formula & space group & system & method & Eg (G0W0/r2SCAN) [eV] & minimum spin-conserving direct band gap (r2SCAN+G0W0) [eV] & CBM spin splitting (G0W0, r²SCAN starting point) [eV] & energy separation between the spin-up and spin-down valence band maxima in single-shot GW starting from r2SCAN [eV] & experimental value \\
\hline
franklinite (Fe₂ZnO₄) & - & start: r²SCAN & G0W0 from r2SCAN & 2.64 & 2.65 & 0.00 & 0.00 & band gap = 1.9 eV (approximate value) \\
NiCs₂O₂ & I4/mmm & start: r²SCAN & G0W0 from r2SCAN & 4.05 & 4.05 & 0.00 & 0.00 & - \\